DFT results

formula & symmetry & case & method & remark & result \\
\hline
YAG (Y3Al5O12) & - & O_i center & the study of a defect in DD-RSH-CAM (in r²SCAN's lattice) & - & donor level below the CBM (DD-RSH-CAM) 5.76 eV; defect acceptor ionization energy E_A − E_V from DD-RSH-CAM 4.85 eV; depth of the deepest CTL from the closest band edge (DD-RSH-CAM functional) 3.30 eV \\
Ba3Sr4O7 & Immm & interstitial Ca & a hydrogen-like model (on r²SCAN's band mass) & a hydrogen-like estimate & donor level below the CBM (DD-RSH-CAM) 0.01 eV; depth of the deepest CTL from the closest band edge (DD-RSH-CAM functional) 0.02 eV \\